Simulation summary

DFT-LDA gives Mg$_{2}$STe (P3m1, #156) an average volume per atom of 27 Å³/atom.